DFT results

## (0 0 1) GeSi surface (C2/m), d_slab = 20.1 Å, hydrogen termination
r²SCAN results
remark: doubtful: it includes the strain energy of another functional's geometry
γ (relative to bulk and molecular H2): 0.376 J/m²

## (10-10) hexagonal-diamond Ge surface, d_slab = 10.4 Å, hydrogen termination
PET-MAD-S 1.6 (machine-learned potential) results
γ (relative to bulk and molecular H2): 0.380 J/m²

## (0 0 1) Si surface, d_slab = 8.2 Å, hydrogen termination
r²SCAN results
remark: doubtful: it includes the strain energy of another functional's geometry
γ (relative to bulk and molecular H2): 0.522 J/m²

## (1 1 0) 3C-CSi surface (F-43m), d_slab = 7.7 Å, hydrogen termination
GGA-PBE results
γ (relative to bulk and molecular H2): -0.081 J/m²

## gray tin (Sn), (0 0 1) surface plane, d_slab = 11.4 Å, hydrogen termination
PW91 results
γ (relative to bulk and molecular H2): 0.505 J/m²

## (1 0 0) SiSn surface (Imm2), d_slab = 8.4 Å, hydrogen termination
SCAN results
remark: doubtful: it includes the strain energy of another functional's geometry
γ (relative to bulk and molecular H2): 0.206 J/m²

## (0 0 1) GeSi3 surface (P2/m), d_slab = 20.1 Å, hydrogen termination
MACE-MPA-0 (machine-learned potential) results
γ (relative to bulk and molecular H2): 0.115 J/m²

## (1 0 1) body-centered tetragonal C surface, d_slab = 6.5 Å, hydrogen termination
GGA-PBE results
remark: doubtful: it includes the strain energy of another functional's geometry
γ (relative to bulk and molecular H2): -0.664 J/m²

## (11-20) Ge2SiSn surface (R3m), d_slab = 6.3 Å, hydrogen termination
GGA-PBE results
γ (relative to bulk and molecular H2): 0.247 J/m²